formula, space group, theory, static dielectric constant, experiment
Mg₃CdTe₄, P-43m, r2SCAN and r2SCAN+rVV10, 7.9, -
Na3RhCl6, P-31c, r²SCAN, 5.3, -
MgFe₂O₄, Fd-3m, r2SCAN+U and HSE06, 14.3, "static permittivity 8.53 (ceramic, at 6.6 cm wavelength, sintered at 1200 °C, slowly cooled)"
Sr₃Co₂O₄Cl₂, I4/mmm, r2SCAN+U and HSE06, 11.4, -